Computed values

According to r2SCAN+rVV10, trichloro(cyclopentadienyl)hafnium adsorbed on a full inhibitor layer of acetic acid (bound by AcOH + OH* → C2H3O2* + H2O; 6.7 per nm²), less one molecule per cell, on a-HfO2 slab with 6.7 surface OH per nm² (in-plane cell area 1.19 nm²) (remark: one patch of a glass that a learned potential made) has a d(Hf_mol···O_inh), shortest of 2.09 Å, a height of the precursor Hf atom above the topmost heavy atom of the undisturbed layer of 1.7 Å and a net molecular charge in the adsorbed state (Bader partitioning) of -0.09 e.
According to r2SCAN+rVV10, HfCl4 adsorbed on a full inhibitor layer of phenylphosphonic acid (bound by PhPO3H2 + OH* → PC6H6O3* + H2O; 3.4 per nm²), less one molecule per cell, on amorphous SiO2 with 4.1 OH per nm² (1.45 nm² cell) (remark: one patch of a glass that a learned potential made; the slab has a lower form) has a d(Hf_mol···O_inh), shortest of 2.10 Å, a height of the precursor Hf atom above the topmost heavy atom of the undisturbed layer of -1.5 Å and a net molecular charge in the adsorbed state (Bader partitioning) of -0.08 e.
According to r2SCAN+rVV10, HfCl4 adsorbed on a full inhibitor layer of phenol (bound by phenol → C6H5O* + ½ H2; 2.7 per nm²) on W (110), bare (in-plane cell area 1.48 nm²) has a d(Hf_mol···O_inh), shortest of 2.13 Å, a height of the precursor Hf atom above the topmost heavy atom of the undisturbed layer of 0.6 Å and a net molecular charge in the adsorbed state (Bader partitioning) of -0.11 e.